A top Ga atom (originally bonded to 5 F) carrying 2 PMe3 on amorphous form of GaF₃ (1.39 nm² surface cell) was studied in r²SCAN+rVV10 (remark: one site of one small amorphous model), where its Bader charge of the Ga atom equals 1.62 e, its total Bader charge of the ligands equals 0.97 e, its outward displacement of the Ga atom equals 0.24 Å, its length of the Ga atom's shortest bond to the surface equals 1.83 Å and its number of the Ga atom's remaining bonds to the surface equals 3.